Simulation summary

Calculations on the F adatom on freestanding monolayer 2H-WS2 under 4% biaxial tensile strain with HSE (remark: not checked against measurements) yield a binding energy of the free neutral atom to the sheet (positive if bound) of 1.01 eV.
Calculations on N adatom on free-standing monolayer GaS with HSE (remark: the same atoms are lower as another defect; not checked against measurements) yield a binding energy of the free neutral atom to the sheet (positive if bound) of 1.23 eV.